Compound  Space group  System  Method  Calculated band gap E_g [eV]
CsCl-type neptunium arsenide  #221  -  PBEsol+SOC  0.00
CaRuFeP2  I-4m2  on the lattice of SrRuFeP2  HSEsol  0.00